Computed values

HSE06 predicts that a neutral Y vacancy (site 4 of 4) in Y6ScInN8 (P2/m) (32-atom cell, from the pure elements) (remark: doubtful: it includes the strain energy of another functional's geometry) has a formation energy of 10.4 eV.
r2SCAN+rVV10 gives the V_Cu× defect in monoclinic CuI₂O₆ (P2₁/m, #11) (relative to the pure elements, supercell of 36 atoms) a formation energy of 3.8 eV.